DFT results

formula & symmetry & system & theory & remark & work function Φ [eV] \\
\hline
BiSrSe2F & - & silicon substitutional on bismuth (SiBi) in a sheet, 1 in every 4 substituted & LDA & doubtful & 4.6 \\
lanthanum gold gallium silicide LaAu2GaSi & P4/nmm, no. 129 & (100) surface, 10.8 Å thick film & HISS & - & 4.2 \\
intermetallic PdAu2Sn6 & C2/m, no. 12 & (100) surface, 15.1 Å thick film & HSE06 & - & 4.4 \\
magnesium yttrium sulfide MgY8S4 & I4/m, no. 87 & (101) surface, 11.0 Å thick film & LDA & - & 2.6 \\
intermetallic AuCuSn3 & P-1, no. 2 & (110) surface, 7.6 Å thick film & HSEsol & - & 4.2 \\
AgPSe & Pnma, no. 62 & (100) surface, 18.4 Å thick film & LDA & - & 4.8 \\
Eu2O2S & P-3m1 & (10-11) surface, 8.9 Å film & r2SCAN & - & 2.6 \\
intermetallic VMo3 & Immm, no. 71 & (010) surface, 6.5 Å thick film & LDA & - & 5.3 \\